DFT results

rSCAN run on CsRbCaCl₄ (space group I4mm) finished: calculated energy gap = 5.6 eV
HSE06 hybrid DFT run on ordered Cs₁.₅Rb₀.₅AuP (space group Pm) finished: calculated energy gap = 1.3 eV
DFT (PBEsol) run on SnPb₃O₈ (space group Pm) finished: calculated energy gap = 0.0 eV
PBE0 run on ordered In₀.₂₅Ga₀.₇₅Sb₀.₂₅As₀.₇₅ (space group Pm) finished: calculated energy gap = 1.2 eV